crystal	space group	case	functional	result	observed
BaSrBiSbO6	Cm	-	SevenNet-0 (machine-learned potential)	enthalpy of formation -2.08 eV per atom	-
In2GaAlP4	Pmm2	at the lattice parameters of In2GaAlAs4	ωB97X	computed electronic band gap 5.61 eV	unstrained Al0.25Ga0.25In0.5P (alloy, F-43m): band gap = 2.25 eV (disordered alloy, at direct-indirect crossover composition)
KAlTe2	I-42d	-	DFT (r2SCAN)	enthalpy of formation -0.93 eV per atom	-
gadolinium pyrosilicate	C2/m	under 20 GPa	PBEsol+U	net magnetic moment μ 1.27 μB/atom	-